crystal & space group & case & functional & remark & result \\
\hline
an antiparallel bilayer of MgCl2 on HfS2 sliding from AbC AcB to AbC BaC stacking & - & sites lettered from the bottom, anions in capitals, strained to a common lattice & LDA & not checked against measurements & peak shear stress τ_max, sliding from the AbC AcB stacking 307 MPa \\
a-InGaZnO4 (6.9 OH/nm²) & - & surface Ga atom (bonded to 4 O, and to O of the adsorbate; 1.1 Å below the adsorbate-free surface's top heavy atom) beside the adsorbed product of the step O-MoF5* + H2O → O-MoF4(OH)* + HF (earlier: MoF6 binds at O-H and loses F as HF), θ = 0.86 nm⁻² & PBEsol ΔSCF on r2SCAN+rVV10 geometries & its lab check passed, but had no case like this; one small patch, and a learned potential made the glass; the surface is metastable, as it has a lower form; its calibration, in a metal, may not carry over; the product may have lower forms & Ga 2p3/2 BE (vs. E_vac of the adsorbate-free surface, one-point calibration to experiment) 1122.00 eV \\
beta-gallia & C2/m & Na_Ga, gallium site having 6 oxygen neighbours, mean distance 2.00 Å, excess of spin-up over spin-down worth 0 μB at charge 0 and 1 μB at charge -1 & r2SCAN & the spin is unsure; this method missed its lab check & transition level ε(0/−) measured from the VBM 0.17 eV; transition level ε(0/−) measured down from the CBM 2.85 eV \\
LiF & Fm-3m & in shear on (111) along [11-2], other stresses relaxed & r2SCAN & past the first instability in r2SCAN & shear-induced dilatation at 21% shear strain 5.1 %; shear-induced dilatation at 24.5% shear strain 7.0 %; shear-induced dilatation at 28% shear strain 9.1 %; shear-induced dilatation at 31.5% shear strain 11.3 %; shear-induced dilatation at 35% shear strain 13.7 %; shear-induced dilatation at 38.5% shear strain 16.2 % \\
α-cristobalite SiO2(101) surface with 4.9 single silanol groups per nm² & - & band of the antisymmetric Ru-C stretch of C bonded to O and Ru (mixed with the torsion of OH bonded to Si; one mode per cell) at the reacting site after the step Ru(chd)(CO)3 → Ru(chd)(CO)2* + CO (chd = 1,3-cyclohexadiene), simulation cell of 1.6 nm² & PBEsol & not checked against measurements; the product may have lower forms & infrared band strength per cell for out-of-plane polarisation 0.3 km/mol \\
Ru(CH3)Cp(CO)2 adsorbed on Ru(0001) precovered with 7.5 NH per nm² & - & A = 1.59 nm² & rev-vdW-DF2 & the layer has a lower arrangement that the search missed & shortest bond between an Ru atom of the adsorbate and an Ru atom of the surface 2.81 Å; closest C(ads)–Ru(surf) contact 2.11 Å; closest O(ads)–Ru(surf) contact 2.20 Å; longest Ru–C bond in the adsorbed species 2.39 Å; longest C-C bond length in the adsorbate 1.45 Å; carbon–oxygen bond length in the adsorbate 1.25 Å \\
aminated monoclinic-phase HfO2(001) surface with 3.8 nm⁻² bridging NH2 plus 3.8 nm⁻² bridging OH & - & band of the symmetric Si-C stretch of CH3 bonded to Si (one mode per cell) at the reacting site after the step N-H* + SiMe3(NMe2) → N-SiMe3* + HNMe2, simulation cell of 1.1 nm² & rev-vdW-DF2 & the product may have lower forms & mean length of the bonds involved in the stretch 1.882 Å \\
gaseous AlMe2(iPr-amd) & - & name: (N,N'-diisopropylacetamidinato)dimethylaluminium & G0W0@ωB97X-D3(BJ)//ωB97X-D3(BJ) & not checked against measurements & ionization energy of occupied level 14, counted from the highest, degenerate levels grouped 14.9 eV; ionization energy of occupied level 15, counted from the highest, degenerate levels grouped 15.4 eV; ionization energy of occupied level 16, counted from the highest, degenerate levels grouped 15.6 eV; ionization energy of occupied level 17, counted from the highest, degenerate levels grouped 16.6 eV; ionization energy of occupied level 18, counted from the highest, degenerate levels grouped 17.0 eV; ionization energy of occupied level 19, counted from the highest, degenerate levels grouped 17.7 eV \\
hydroxylated bixbyite Y2O3(111) surface with 3.1 bridging OH groups per nm² & - & Cl atom (bonded to 3 Y of the surface) of reacted SiMe3Cl (split into C3H9Si (on O) and Cl (on Y)), θ = 0.52 nm⁻² & r2SCAN ΔSCF on r2SCAN+rVV10 geometries & its lab check passed, but had no case like this; other products may be lower & Cl 2p3/2 BE (vs. E_vac of the adsorbate-free surface, one-point calibration to experiment) 202.28 eV \\
the product complex of the gas-phase ligand exchange TaHF4 + SiH4 → TaH2F3 + SiH3F & - & singlet & PW6B95-D3(BJ)//ωB97X-D3(BJ) & not checked against measurements & enthalpy relative to the separated reactants at 298 K 31.2 kJ/mol \\
a-InGaZnO (In:Ga:Zn = 2:1:2) & - & In atom (neighbours O at 2.08, 2.13, 2.16, 2.17 and 2.19 Å; nearest metal Ga at 3.07 Å; 2.22 Å from the defect) at an O vacancy with one H 3.3 Å away (charge 0; as H on metal; the missing O was bonded to 1 In, 1 Ga and 1 Zn; the metals nearest to the vacant site are In at 1.7 Å, Zn at 2.1 Å, In at 2.2 Å, Ga at 3.4 Å and In at 3.5 Å) & r2SCAN & not checked against measurements; a learned potential made the glass; this method's Ga and In couplings were 30 to 70% too small in two measured radicals; the isotropic part lacks core polarization; this form is never the stable one in HSE06 & isotropic hyperfine constant A_iso of ¹¹⁵In 325 MHz; principal value of A(¹¹⁵In) with the smallest magnitude 300 MHz; ¹¹⁵In HFCC (intermediate-magnitude principal component) 301 MHz; principal value of A(¹¹⁵In) with the largest magnitude 372 MHz \\
a-Ta2O5 (4.7 OH/nm²) & - & C atom (in C2H3O2; bonded to 2 O and C) of reacted acetic acid (split into C2H3O2 (on Ta) and H (on O)), θ = 0.79 nm⁻² & r2SCAN on r2SCAN+rVV10 geometries & one small patch, and a learned potential made the glass; the surface is metastable, as it has a lower form; other products may be lower & ground-state Bader charge of C 1.66 e; Bader atomic charge q(C) in the core-hole final state, hole charge counted 0.52 e; gain in QTAIM electron population of the adsorbate due to the core hole (exaggerates the charge transfer) 0.23 \\
cubic diamond (carbon) & - & Pt_C, charge -1, spin 3/2, about Td symmetry, nucleus: Pt with 4 C at 1.88 Å, part of the defect and with the most spin & HSE06 & transition-metal guests' couplings missed their lab check; the orbital term is left out, and may be large & axial hyperfine parameter b for platinum-195 (defined by A∥ = a + 2b) 0.00 MHz \\
Mo(110), with half a layer of O in threefold hollows (2×1) & - & P atom (in C4H10O3P; bonded to 3 O and C) of reacted BuPO3H2 (split into C4H10O3P (on Mo) and H (on O)), coverage 0.55 per nm² & PBEsol ΔSCF on r2SCAN+rVV10 geometries & not checked against measurements; other products may be lower & core-level P 2p3/2 binding-energy shift (relative to P bonded to 3 O and C in gaseous BuPO3H2, after adding the adsorbate-free surface's work function) -0.56 eV \\
α-gallium(III) nitride & - & Ca_Ga-Si_Ga complex, charge 0, C1 symmetry, local vibrational mode: the 7th highest of 9, in a phonon gap & r2SCAN & - & fraction of the mode's kinetic energy localized on the defect's Si atom 0.39; fraction of the mode's kinetic energy on one N atom 1.72 Å from the defect Si atom 0.12; fraction of the mode's kinetic energy on one N atom 1.80 Å from the defect Si atom 0.07; kinetic energy distribution (KED) fraction for one gallium atom in the vicinity of the defect 0.06; fraction of the mode's kinetic energy on one N atom 1.79 Å from the defect Si atom 0.06; kinetic energy distribution (KED) fraction for one calcium atom in the vicinity of the defect 0.04 \\
pristine (0001) facet of Re & - & ordered monolayer of the thiol C8H18S (R-SH → RS* + ½ H2, R = octyl) & BEEF-vdW on rev-vdW-DF2 geometries & not checked against measurements; a small difference, which magnifies errors & energy change per molecule added on taking the packing density from 3.81 to 4.36 per nm² (negative if energy is released) -1.2 eV; energy change per molecule added on taking the packing density from 4.36 to 5.08 per nm² (negative if energy is released) -1.7 eV \\
amorphous In-Zn-O with In:Zn = 1:3 & - & Zn atom (neighbours O at 1.80, 1.86 and 2.05 Å; nearest metal Zn at 3.01 Å; 2.32 Å from the defect) at an O vacancy (charge +2; the missing O was bonded to 1 In and 3 Zn; nearest metals Zn at 2.3 Å, Zn at 2.3 Å, Zn at 2.5 Å, In at 2.5 Å and Zn at 3.1 Å) & r2SCAN ΔSCF & not checked against measurements; a learned potential made the glass; includes a lasting rearrangement of the glass; without the cell's charged background, about 0.2 eV higher per unit of positive charge & Zn 2p BE shift vs. mean Zn BE of the defect-free film 0.52 eV \\
amorphous In-Ga-O with In:Ga = 1:5 & - & Ga atom (with a share of the trapped electrons; neighbours O at 1.89, 1.91 and 1.92 Å; nearest metal Ga at 2.44 Å; 4.76 Å from the defect) at interstitial H (charge -1; as a hydroxyl; nearest metals Ga at 2.2 Å, In at 2.6 Å, Ga at 2.8 Å, Ga at 2.8 Å and Ga at 3.1 Å) & r2SCAN & a learned potential made the glass; metals trap two of the electrons, and in HSE06 such forms are almost never as stable as charge +1; includes a lasting rearrangement of the glass & change in atomic-sphere s occupancy Δn_s (same atom, with the defect minus without) 0.09 \\
single nickel atom on the (0001) face of zinc & - & - & transition-state theory on RPBE & the same calculation in r2SCAN+rVV10 missed its lab check on barriers; the adatom is partly embedded, or the surface buckles under it; the prefactor is assumed, and may be tenfold off & hopping rate per path in the easiest direction at 25 °C 9.7e+10 s⁻¹; hopping rate per path in the easiest direction at 100 °C 2.8e+11 s⁻¹ \\
zinc-blende indium(III) phosphide & F-43m & Cd_In-P_In complex, defect charge -1, C1 point symmetry & RPBE at r2SCAN's lattice & - & mean separation of the defect's phosphorus atom from 3 neighbouring phosphorus atoms in a cell of 64 lattice sites sampled at one k-point 2.260 Å \\
reaction TiF4* → TiF3* + F* on Al-terminated γ-TiAl(110) precovered with 8.8 CH3 per nm² & - & A = 1.37 nm² & r2SCAN+rVV10//rev-vdW-DF2 & the same calculation in rev-vdW-DF2 missed its lab check on clean surfaces' barriers; the surface itself rearranges; the layer rearranges into a higher form than its reference, and a lower one may exist; the layer has a lower arrangement that the search missed; the barrier may be too high, as the path starts above the reactants' lowest state; the search may have missed a lower arrangement of the layer; may include a further rebuilding of the surface; the layer is metastable; the slab's lower magnetic state isn't used & forward barrier E_a,fwd, referenced to the adsorbed reactant 1.33 eV \\
Ge(100)-(2×1):H with one H per dimer atom & - & etch step (*Ge)Ge(OH)3 + H2O(g) → *GeH + Ge(OH)4(g) (H2O breaking the last Ge-Ge back bond; once the site has reacted with 2 H2O), in-plane cell area of 1.28 nm² & r2SCAN+rVV10 & this method missed its lab check on barriers & reaction barrier measured from the adsorbed initial state 1.62 eV; transition state energy E_TS referenced to the free reactants 1.12 eV \\
the aqueous cleavage of the Ti-O bond of Ti(OH)3-OTi(OH)3 (a cluster model of TiO2) by H2PO4⁻ & - & 3 further explicit waters, etchant at 1 mol/L, an alternative to the lowest path found, a path on which the metal first binds the new group & LC-ωPBE-D3(BJ)/SMD//B3LYP-D4 & this method missed its lab check; the metal has fewer neighbors than in many solids, so may react far more easily than its film; the metal may hold too few waters; ωB97M-V's barriers on metals are below measured ones; forms with a further bridge, which can be much lower, were left out & Gibbs free energy barrier at 25 °C (largest rise from the reactants or any preceding minimum) 51.3 kJ/mol \\
CdTe (space group F-43m) doped with 4.5×10²⁰ cm⁻³ P occupying 3.12% of the Te sublattice & - & periodic impurity array (q = 0), undoped r2SCAN+rVV10 latt. params., w/o SOC & TASK on r2SCAN geometries & the same calculation in HSE06 missed its lab check & calculated change in E_g on adding as many holes to the undoped host in jellium 0.016 eV; optical gap widening in a charged cell of the undoped host with as many holes and a uniform negative background 0.257 eV; optical effective mass of the undoped host with the same number of holes in a jellium background 0.622 mₑ; unscreened plasma energy of the pristine host with as many holes and a uniform compensating background charge 1.00 eV \\